First-principles data

- Cu5Cr2O10 (P-1): DFT (r2SCAN) computed VBM-to-CBM gap of the insulating spin channel 0.97 eV
- Ag3CrF7 (Cm): DFT (r2SCAN) computed VBM-to-CBM gap of the insulating spin channel 2.40 eV
- K2NiF4-type distrontium ruthenate: DFT (r2SCAN) computed VBM-to-CBM gap of the insulating spin channel 0.29 eV
- V4La11O26 (P-1, triclinic): DFT (r2SCAN) computed VBM-to-CBM gap of the insulating spin channel 3.45 eV